Computed values

At the TASK on r²SCAN geometries level, ZnO (P63mc) with Sr on 6.25% of the Zn sites (2.6×10²¹ cm⁻³) (periodic array of neutral dopants, at the undoped r2SCAN lattice, no spin-orbit coupling) (remark: the same calculation in HSE06 missed its lab check) shows a calculated doping-induced band gap change between the host-like band edges of 0.100 eV.
At the r2SCAN meta-GGA level, Ge (Fd-3m) with P on 3.12% of the Ge sites (1.4×10²¹ cm⁻³) (periodic array of neutral dopants, at the undoped r2SCAN lattice, no spin-orbit coupling, conduction band edge taken at L) (remark: the same calculation in HSE06 missed its lab check; the band edge that is followed isn't the host's outermost in this method) shows a calculated doping-induced band gap change between the host-like band edges of -0.034 eV.
According to TASK on r²SCAN+rVV10 geometries, 2H-stacked MoS2 (P63/mmc) in which tantalum substitutes for 4.17% of the molybdenum atoms (impurity density 7.7×10²⁰ cm⁻³) (layered bulk, periodic dopants (q = 0), undoped r2SCAN+rVV10 cell, w/o SOC) (remark: the same calculation in HSE06 missed its lab check; the band edge that is followed isn't the host's outermost in this method) has a calculated doping-induced band gap change between the host-like band edges of -0.054 eV.
At the r2SCAN meta-GGA level, SnO2 (P42/mnm) doped on the O site at an atomic ratio H/(H+O) of 2.08% (1.1×10²¹ cm⁻³) (periodic neutral impurities, r2SCAN lattice of the undoped host, spin-orbit coupling neglected) (remark: the same calculation in HSE06 missed its lab check) shows a calculated doping-induced band gap change between the host-like band edges of 0.271 eV.
According to r2SCAN meta-GGA, crystalline Si3Ge (P-4m2) with 2.5×10²⁰ cm⁻³ of As impurities at 0.694% Si-site occupancy (ordered alloy, periodic array of neutral dopants, site beside 2 Si and 2 Ge, at the undoped r2SCAN lattice, site symmetry mm2, no spin-orbit coupling) (remark: the same calculation in HSE06 missed its lab check; another form is close in energy, and other methods may prefer it) has a calculated doping-induced band gap change between the host-like band edges of -0.007 eV.
According to LAK on r²SCAN geometries, rhombohedral (R3m) InGaZnO4 in which 6.25% of the In is replaced by Si ([Si] = 7.7×10²⁰ cm⁻³) (gallium and zinc occupying different crystal layers, neutral dopant superlattice, r2SCAN cell parameters of the undoped host, SOC excluded) (remark: the same calculation in HSE06 missed its lab check) has a calculated doping-induced band gap change between the host-like band edges of -0.079 eV.
According to TASK on r²SCAN geometries, InP:Bi (F-43m, [Bi] = 1.2×10²¹ cm⁻³, 6.25% of the P sublattice) (periodic doping, neutral charge state, lattice vectors held at pristine r2SCAN+rVV10 values, SOC off) (remark: the same calculation in HSE06 missed its lab check) has a calculated doping-induced band gap change between the host-like band edges of -0.211 eV.
At the r2SCAN meta-GGA level, Ge (Fd-3m) doped with 0.781 at.% substitutional Sb (3.4×10²⁰ cm⁻³) (neutral dopants on a regular lattice, r2SCAN cell of the dopant-free crystal, SOC off, L valley used for the CBM) (remark: the same calculation in HSE06 missed its lab check; the band edge that is followed isn't the host's outermost in this method) shows a calculated doping-induced band gap change between the host-like band edges of -0.003 eV.
At the TASK on r²SCAN geometries level, Ge (Fd-3m) doped with 1.56 at.% substitutional Pb (6.8×10²⁰ cm⁻³) (neutral dopants on a regular lattice, r2SCAN cell of the dopant-free crystal, SOC off, L valley used for the CBM) (remark: the same calculation in HSE06 missed its lab check; other states lie between the host-like edges; the band edge that is followed isn't the host's outermost in this method) shows a calculated doping-induced band gap change between the host-like band edges of -0.047 eV.
At the LAK on r²SCAN geometries level, InGaZnO4 (R3m) with H on 1.56% of the O sites (7.7×10²⁰ cm⁻³) (crystal with Ga and Zn in separate layers, periodic array of neutral dopants, site beside 1 Ga and 3 Zn, at the undoped r2SCAN lattice, no spin-orbit coupling) (remark: the same calculation in HSE06 missed its lab check) shows a calculated doping-induced band gap change between the host-like band edges of 0.151 eV.
According to HSE06 on r²SCAN geometries, GaAs:Si (F-43m, [Si] = 1.4×10²¹ cm⁻³, 6.25% of the As sublattice) (periodic neutral impurities, r2SCAN lattice of the undoped host, spin-orbit coupling neglected) (remark: this method missed its lab check) has a calculated doping-induced band gap change between the host-like band edges of -0.004 eV.
According to HSE06 on r²SCAN geometries, Ge (Fd-3m) doped with 1.85 at.% substitutional Ga (8.1×10²⁰ cm⁻³) (neutral dopants on a regular lattice, r2SCAN cell of the dopant-free crystal, SOC off, L valley used for the CBM) (remark: this method missed its lab check; the band edge that is followed isn't the host's outermost in this method) has a calculated doping-induced band gap change between the host-like band edges of -0.069 eV.
At the TASK on r²SCAN geometries level, crystalline Si3Ge (P-4m2) with 7.5×10²⁰ cm⁻³ of Sn impurities at 2.08% Si-site occupancy (ordered alloy, periodic array of neutral dopants, site beside 2 Si and 2 Ge, at the undoped r2SCAN lattice, site symmetry mm2, no spin-orbit coupling) (remark: the same calculation in HSE06 missed its lab check; another form is close in energy, and other methods may prefer it) shows a calculated doping-induced band gap change between the host-like band edges of -0.025 eV.
According to r2SCAN meta-GGA, Sn-doped 4H-SiC (P6₃mc, 3.0×10²¹ cm⁻³, 6.25% of Si sites substituted) (neutral dopant in a periodic supercell, hexagonal site with 4 C neighbors, undoped r2SCAN lattice parameters, 3m site symmetry, without SOC) (remark: the same calculation in HSE06 missed its lab check; another form is close in energy, and other methods may prefer it; other states lie between the host-like edges) has a calculated doping-induced band gap change between the host-like band edges of -0.058 eV.
According to TASK on r²SCAN geometries, P-4m2 Si3Ge doped with 1.5×10²¹ cm⁻³ Ga (4.17% of the Si sites) (ordered alloy, periodic array of neutral dopants, site beside 2 Si and 2 Ge, at the undoped r2SCAN lattice, site symmetry mm2, no spin-orbit coupling) (remark: the same calculation in HSE06 missed its lab check; another form is close in energy, and other methods may prefer it) has a calculated doping-induced band gap change between the host-like band edges of -0.096 eV.
According to r2SCAN meta-GGA, Ge (Fd-3m) doped with 1.56 at.% substitutional Bi (6.8×10²⁰ cm⁻³) (neutral dopants on a regular lattice, r2SCAN cell of the dopant-free crystal, SOC off, L valley used for the CBM) (remark: the same calculation in HSE06 missed its lab check; the band edge that is followed isn't the host's outermost in this method) has a calculated doping-induced band gap change between the host-like band edges of -0.036 eV.
According to r2SCAN meta-GGA, Ge-doped SnO2 (P42/mnm, 2.08% of Sn sites substituted, 5.7×10²⁰ cm⁻³) (periodic neutral impurities, r2SCAN lattice of the undoped host, spin-orbit coupling neglected) (remark: the same calculation in HSE06 missed its lab check) has a calculated doping-induced band gap change between the host-like band edges of -0.070 eV.
At the LAK on r²SCAN geometries level, Ge (Fd-3m) with As on 1.56% of the Ge sites (6.8×10²⁰ cm⁻³) (periodic array of neutral dopants, at the undoped r2SCAN lattice, no spin-orbit coupling, conduction band edge taken at L) (remark: the same calculation in HSE06 missed its lab check) shows a calculated doping-induced band gap change between the host-like band edges of -0.027 eV.
According to LAK on r²SCAN geometries, Bi-doped 4H-SiC (P6₃mc, 1.0×10²¹ cm⁻³, 2.08% of Si sites substituted) (periodic neutral impurity centers of 3m symmetry, pseudo-cubic site with a first shell of 4 C, pristine r2SCAN lattice vectors, non-SOC calculation) (remark: not checked against measurements; another form is close in energy, and other methods may prefer it) has a calculated doping-induced band gap change between the host-like band edges of -0.086 eV.
According to r2SCAN meta-GGA, Si (Fd-3m) doped with 0.463 at.% substitutional Ge (2.3×10²⁰ cm⁻³) (periodic neutral impurities, r2SCAN lattice of the undoped host, spin-orbit coupling neglected) (remark: the same calculation in HSE06 missed its lab check; the relaxation didn't fully converge) has a calculated doping-induced band gap change between the host-like band edges of -0.001 eV.
At the LAK on r²SCAN geometries level, Ia-3 In2O3 containing 1.9×10²¹ Tl atoms/cm³ in place of 6.25% of the In atoms (neutral dopants periodically arranged on sites of symmetry 2 with 6-fold oxygen coordination, undoped lattice constants from r2SCAN, SOC omitted) (remark: the same calculation in HSE06 missed its lab check; another form is close in energy, and other methods may prefer it; other states lie between the host-like edges) shows a calculated doping-induced band gap change between the host-like band edges of -0.159 eV.
At the HSE06 on r²SCAN+rVV10 geometries level, 2H-stacked MoS2 (P63/mmc) in which phosphorus substitutes for 2.08% of the sulfur atoms (impurity density 7.7×10²⁰ cm⁻³) (layered bulk, periodic dopants (q = 0), undoped r2SCAN+rVV10 cell, w/o SOC) (remark: this method missed its lab check) shows a calculated doping-induced band gap change between the host-like band edges of -0.148 eV.
According to HSE06 on r²SCAN geometries, P-substituted 3C-SiC (F-43m, 1.56% of the Si sublattice, dopant concentration 7.6×10²⁰ cm⁻³) (periodic neutral impurities, r2SCAN lattice of the undoped host, spin-orbit coupling neglected) (remark: this method missed its lab check) has a calculated doping-induced band gap change between the host-like band edges of -0.040 eV.
At the r2SCAN meta-GGA level, Si3Ge (P-4m2) with As on 4.17% of the Si sites (1.5×10²¹ cm⁻³) (ordered alloy, periodic array of neutral dopants, site beside 2 Si and 2 Ge, at the undoped r2SCAN lattice, site symmetry mm2, no spin-orbit coupling) (remark: the same calculation in HSE06 missed its lab check; another form is close in energy, and other methods may prefer it) shows a calculated doping-induced band gap change between the host-like band edges of 0.034 eV.